According to r²SCAN+rVV10, the reaction Ge2H5* → GeH* + GeH4(g) (elimination from an adsorbed fragment; the group's GeH3 leaves with one of its own H atoms) at two bonded surface atoms (Ge-Ge2H5 and Ge-H) on H-covered Si(110) surface, apart from the reacting sites (1.25 nm² simulation cell) (remark: the saddle covers only part of the step) has a Ge-H distance at the transition state (a bond that the reaction forms) of 2.00 Å, a Ge-Ge distance at the transition state (a bond that the reaction breaks) of 2.71 Å, a Ge-H distance at the transition state (a bond that the reaction breaks) of 1.59 Å and a lower bound on the transition state's imaginary frequency of 430 cm-1.
At the r²SCAN+rVV10 level, the reaction GeH3(g) + H* → GeH4(g) (abstraction by a radical) at a surface Si atom on H-covered Si(001)-2×1 (2.36 nm² cell) shows a Ge-H distance at the transition state (a bond that the reaction forms) of 2.09 Å and a Si-H distance at the transition state (a bond that the reaction breaks) of 1.58 Å.